monoclinic RhPt₃Ge₄ [Pm]
functional: r2SCAN meta-GGA
theoretical band gap with spin-orbit coupling: 0.00 eV

tetragonal Hf₂TiZn₅ [I4/mmm]
functional: r2SCAN meta-GGA
theoretical band gap with spin-orbit coupling: 0.00 eV